Computed values

We ran DFT-r2SCAN on a Ga atom (bonded to 4 O; 3.90 Å from the defect) at an O vacancy holding one H (charge -1; as H on metal; the missing O was bonded to 1 In and 2 Zn; nearest metals In at 1.7 Å, Zn at 1.8 Å, Zn at 1.9 Å, Zn at 2.5 Å and Zn at 3.2 Å) in InGaZnO4 in a low-density amorphous state at 5.24 g/cm³ (remark: not checked against measurements; a learned potential made the glass; metals trap two of the electrons, and in HSE06 such forms are almost never as stable as charge +1; without the cell's charged background, about 0.2 eV higher per unit of positive charge; with the core hole its sign may differ) and found that its initial-state ΔBE(Ga 1s) vs. the Ga mean in the defect-free film is -0.08 eV and its initial-state Ga 1s core-level shift (CLS) from the same atom's binding energy in the pristine structure is -0.03 eV.
We ran DFT-r2SCAN on a Ga atom (bonded to 4 O; 3.71 Å from the defect) at an O vacancy holding one H (charge +1; as H on metal; the missing O was bonded to 2 In, 1 Ga and 1 Zn; nearest metals Zn at 1.9 Å, In at 2.2 Å, Ga at 2.4 Å, In at 2.6 Å and Zn at 3.1 Å) in amorphous indium gallium zinc oxide with an atomic ratio of In:Ga:Zn = 2:1:2 (remark: not checked against measurements; a learned potential made the glass; without the cell's charged background, about 0.2 eV higher per unit of positive charge; with the core hole its sign may differ) and found that its initial-state ΔBE(Ga 1s) vs. the Ga mean in the defect-free film is -0.02 eV and its initial-state Ga 1s core-level shift (CLS) from the same atom's binding energy in the pristine structure is 0.00 eV.
We ran DFT-r2SCAN on a Ga atom (bonded to 4 O; 3.34 Å from the defect) at an O vacancy (charge +2; the missing O was bonded to 2 Ga and 2 Zn; nearest metals Ga at 2.2 Å, Ga at 2.4 Å, Zn at 2.5 Å, Zn at 2.7 Å and Ga at 3.0 Å) in amorphous oxide of Ga and Zn in the atomic ratio 5:1 (remark: not checked against measurements; a learned potential made the glass; includes a lasting rearrangement of the glass; without the cell's charged background, about 0.2 eV higher per unit of positive charge; with the core hole its sign may differ) and found that its initial-state ΔBE(Ga 1s) vs. the Ga mean in the defect-free film is 0.64 eV and its initial-state Ga 1s core-level shift (CLS) from the same atom's binding energy in the pristine structure is 0.33 eV.
We ran DFT-r2SCAN on a Ga atom (bonded to 4 O; to 5 O without the defect; 3.67 Å from the defect) at an O vacancy (charge 0; the missing O was bonded to 1 In, 1 Ga and 1 Zn; nearest metals Zn at 1.5 Å, Ga at 1.6 Å, In at 2.5 Å, Ga at 3.1 Å and Ga at 3.1 Å) in amorphous indium gallium zinc oxide with an atomic ratio of In:Ga:Zn = 1:3:2 (remark: not checked against measurements; a learned potential made the glass; with the core hole its sign may differ) and found that its initial-state ΔBE(Ga 1s) vs. the Ga mean in the defect-free film is 0.19 eV and its initial-state Ga 1s core-level shift (CLS) from the same atom's binding energy in the pristine structure is 0.23 eV.
When a Ga atom (bonded to 5 O and 1 H; to 5 O without the defect; 2.10 Å from the defect) at an O vacancy holding one H (charge -1; as H on metal; the missing O was bonded to 1 In, 2 Ga and 1 Zn; nearest metals Zn at 1.5 Å, Ga at 1.8 Å, Ga at 2.1 Å, Zn at 2.6 Å and In at 3.6 Å) in amorphous In-Ga-Zn oxide (In:Ga:Zn = 2:3:1) is calculated with DFT-r2SCAN (remark: not checked against measurements; a learned potential made the glass; metals trap two of the electrons, and in HSE06 such forms are almost never as stable as charge +1; without the cell's charged background, about 0.2 eV higher per unit of positive charge; with the core hole its sign may differ), the initial-state ΔBE(Ga 1s) vs. the Ga mean in the defect-free film is 0.16 eV and the initial-state Ga 1s core-level shift (CLS) from the same atom's binding energy in the pristine structure is 0.34 eV.
When a Ga atom (bonded to 4 O; 2.89 Å from the defect) at an O vacancy holding two H (charge 0; as two H on metals; the missing O was bonded to 1 In and 2 Ga; nearest metals Ga at 1.8 Å, In at 2.2 Å, Ga at 2.5 Å, Ga at 2.9 Å and Ga at 3.5 Å) in amorphous In-Ga oxide (In:Ga = 3:1) is calculated with DFT-r2SCAN (remark: not checked against measurements; a learned potential made the glass; with the core hole its sign may differ), the initial-state ΔBE(Ga 1s) vs. the Ga mean in the defect-free film is -0.45 eV and the initial-state Ga 1s core-level shift (CLS) from the same atom's binding energy in the pristine structure is -0.23 eV.
When a Ga atom (neighbours O at 1.83, 1.86 and 1.87 Å; H at 1.55 Å; nearest metal Ga at 3.04 Å; 1.55 Å from the defect) at an O vacancy holding one H (charge -1; as H on metal; the missing O was bonded to 3 Ga; nearest metals Ga at 1.3 Å, Ga at 1.6 Å, Ga at 2.6 Å, Ga at 3.5 Å and Ga at 3.5 Å) in a-Ga2O3 is calculated with DFT-r2SCAN (remark: not checked against measurements; a learned potential made the glass; metals trap two of the electrons, and in HSE06 such forms are almost never as stable as charge +1; without the cell's charged background, about 0.2 eV higher per unit of positive charge; with the core hole its sign may differ), the initial-state ΔBE(Ga 1s) vs. the Ga mean in the defect-free film is 0.20 eV and the initial-state Ga 1s core-level shift (CLS) from the same atom's binding energy in the pristine structure is 0.12 eV.
We ran DFT-r2SCAN on a Ga atom (bonded to 5 O; 3.78 Å from the defect) at an O vacancy (charge +2; the missing O was bonded to 2 In and 1 Ga; nearest metals Ga at 2.1 Å, In at 2.4 Å, In at 2.7 Å, Ga at 3.0 Å and Ga at 3.4 Å) in amorphous oxide of In and Ga in the atomic ratio 1:2 (remark: not checked against measurements; a learned potential made the glass; without the cell's charged background, about 0.2 eV higher per unit of positive charge; with the core hole its sign may differ) and found that its initial-state ΔBE(Ga 1s) vs. the Ga mean in the defect-free film is 0.27 eV and its initial-state Ga 1s core-level shift (CLS) from the same atom's binding energy in the pristine structure is 0.10 eV.
When a Ga atom (bonded to 4 O; to 5 O without the defect; 3.62 Å from the defect) at an O vacancy holding two H (charge +2; as one H on metal and a hydroxyl; the missing O was bonded to 1 In and 2 Ga; nearest metals Ga at 1.8 Å, Ga at 1.9 Å, In at 2.4 Å, Ga at 3.4 Å and In at 3.8 Å) in amorphous oxide of In and Ga in the atomic ratio 1:1 is calculated with DFT-r2SCAN (remark: not checked against measurements; a learned potential made the glass; without the cell's charged background, about 0.2 eV higher per unit of positive charge; with the core hole its sign may differ), the initial-state ΔBE(Ga 1s) vs. the Ga mean in the defect-free film is 0.22 eV and the initial-state Ga 1s core-level shift (CLS) from the same atom's binding energy in the pristine structure is 0.40 eV.
We ran DFT-r2SCAN on a Ga atom (bonded to 5 O; 2.42 Å from the defect) at interstitial H (charge +1; as a hydroxyl; nearest metals Ga at 2.4 Å, Ga at 2.6 Å, In at 2.6 Å, Ga at 2.8 Å and Ga at 2.9 Å) in amorphous indium gallium zinc oxide with an atomic ratio of In:Ga:Zn = 1:4:1 (remark: not checked against measurements; a learned potential made the glass; includes a lasting rearrangement of the glass; without the cell's charged background, about 0.2 eV higher per unit of positive charge; with the core hole its sign may differ) and found that its initial-state ΔBE(Ga 1s) vs. the Ga mean in the defect-free film is 0.13 eV and its initial-state Ga 1s core-level shift (CLS) from the same atom's binding energy in the pristine structure is -0.08 eV.
When a Ga atom (bonded to 4 O; 2.66 Å from the defect) at an O vacancy (charge +2; the missing O was bonded to 1 Ga and 3 Zn; nearest metals Zn at 2.3 Å, Zn at 2.4 Å, Ga at 2.7 Å, Zn at 2.7 Å and Zn at 3.2 Å) in amorphous Ga-Zn oxide (Ga:Zn = 1:5) is calculated with DFT-r2SCAN (remark: not checked against measurements; a learned potential made the glass; without the cell's charged background, about 0.2 eV higher per unit of positive charge; with the core hole its sign may differ), the initial-state ΔBE(Ga 1s) vs. the Ga mean in the defect-free film is 0.30 eV and the initial-state Ga 1s core-level shift (CLS) from the same atom's binding energy in the pristine structure is 0.27 eV.
We ran DFT-r2SCAN on a Ga atom (bonded to 4 O; 3.78 Å from the defect) at interstitial H (charge +1; as a hydroxyl; nearest metals Ga at 2.3 Å, Zn at 2.4 Å, Ga at 2.5 Å, Zn at 2.7 Å and Ga at 2.9 Å) in amorphous In-Ga-Zn oxide (In:Ga:Zn = 1:2:1) (remark: not checked against measurements; a learned potential made the glass; without the cell's charged background, about 0.2 eV higher per unit of positive charge; with the core hole its sign may differ) and found that its initial-state ΔBE(Ga 1s) vs. the Ga mean in the defect-free film is 0.33 eV and its initial-state Ga 1s core-level shift (CLS) from the same atom's binding energy in the pristine structure is 0.02 eV.
We ran DFT-r2SCAN on a Ga atom (bonded to 4 O; 2.57 Å from the defect) at an O vacancy (charge +2; the missing O was bonded to 1 In and 2 Ga; nearest metals In at 2.0 Å, Ga at 2.6 Å, Ga at 2.7 Å, Zn at 3.1 Å and Zn at 3.3 Å) in amorphous indium gallium zinc oxide with an atomic ratio of In:Ga:Zn = 2:1:1 (remark: not checked against measurements; a learned potential made the glass; without the cell's charged background, about 0.2 eV higher per unit of positive charge; with the core hole its sign may differ) and found that its initial-state ΔBE(Ga 1s) vs. the Ga mean in the defect-free film is 0.37 eV and its initial-state Ga 1s core-level shift (CLS) from the same atom's binding energy in the pristine structure is 0.35 eV.
We ran DFT-r2SCAN on a Ga atom (neighbours O at 1.80, 1.84 and 1.91 Å; H at 1.65 Å; nearest metal Zn at 3.15 Å; 1.65 Å from the defect) at an O vacancy holding one H (charge -1; as H on metal; the missing O was bonded to 2 In, 1 Ga and 1 Zn; nearest metals Ga at 2.0 Å, In at 2.2 Å, In at 2.2 Å, Zn at 2.3 Å and In at 3.4 Å) in amorphous indium gallium zinc oxide with an atomic ratio of In:Ga:Zn = 5:1:3 (remark: not checked against measurements; a learned potential made the glass; it may ionize in a larger cell; metals trap two of the electrons, and in HSE06 such forms are almost never as stable as charge +1; without the cell's charged background, about 0.2 eV higher per unit of positive charge; with the core hole its sign may differ) and found that its initial-state ΔBE(Ga 1s) vs. the Ga mean in the defect-free film is 0.05 eV and its initial-state Ga 1s core-level shift (CLS) from the same atom's binding energy in the pristine structure is -0.14 eV.
We ran DFT-r2SCAN on a Ga atom (bonded to 4 O; 3.84 Å from the defect) at an O vacancy holding one H (charge +1; as H on metal; the missing O was bonded to 1 In and 2 Ga; nearest metals Ga at 1.8 Å, In at 2.2 Å, Ga at 2.3 Å, Ga at 3.4 Å and Ga at 3.7 Å) in amorphous In-Ga oxide (In:Ga = 1:5) (remark: not checked against measurements; a learned potential made the glass; without the cell's charged background, about 0.2 eV higher per unit of positive charge; with the core hole its sign may differ) and found that its initial-state ΔBE(Ga 1s) vs. the Ga mean in the defect-free film is -0.15 eV and its initial-state Ga 1s core-level shift (CLS) from the same atom's binding energy in the pristine structure is 0.09 eV.
We ran DFT-r2SCAN on a Ga atom (bonded to 4 O; 3.58 Å from the defect) at interstitial H (charge -1; as H on metal; nearest metals Ga at 1.6 Å, Ga at 2.4 Å, Zn at 2.4 Å, Zn at 2.9 Å and In at 3.2 Å) in amorphous indium gallium zinc oxide with an atomic ratio of In:Ga:Zn = 5:1:6 (remark: not checked against measurements; a learned potential made the glass; usually not the lowest form at this charge; without the cell's charged background, about 0.2 eV higher per unit of positive charge; with the core hole its sign may differ) and found that its initial-state ΔBE(Ga 1s) vs. the Ga mean in the defect-free film is 0.22 eV and its initial-state Ga 1s core-level shift (CLS) from the same atom's binding energy in the pristine structure is -0.10 eV.